DFT results

We ran r²SCAN on a (100) film of NaGa4 (about 8 Å thick, with Si for the outermost Ga) (remark: doubtful) and found that its density of states within about 0.2 eV of the Fermi level is 0.279 states/eV per atom.

We ran TPSS on a neutral S vacancy (site 5 of 5) in ordered Mg$_{0.4}$Zn$_{0.6}$S (No. 8) (30-atom simulation cell, with respect to the elemental phases) (remark: doubtful: it includes the strain energy of another functional's geometry) and found that its defect formation energy is 3.95 eV.